Simulation summary

At the PBE level, Ti₂Nb₂Co₅Ni (space group P4/mmm, tetragonal) (+0.75% uniaxial strain along [110]) shows a net magnetic moment μ of 0.41 μB/atom.
According to MACE-MPA-0 (machine-learned potential), Au₂PtSnO₄ (space group P3̄m1, trigonal) has an arithmetic mean of the Voigt and Reuss shear moduli of 16.29 GPa, a Hill Young's modulus E_H of 46.45 GPa, a C11 of 119.4 GPa, a C12 of 90.86 GPa, a C13 of 88.60 GPa and a C33 of 176.0 GPa.